Computed values

Crystal & System & Method & Remark & Energy of the heaped or upright form less the flat-lying form [eV] \\
\hline
Pt_4 cluster adsorbed on Ru(0001) & unreacted adsorbed state & r²SCAN+rVV10 & this method missed its lab check; a larger cell may hold a lower, longer shape & 1.21 \\
cluster of 3 Ag atoms on the bare monoclinic HfO$_{2}$($\bar{1}$11) surface & unreacted adsorbed state & DFT-PBEsol & the same calculation in r2SCAN+rVV10 missed its lab check & 0.20 \\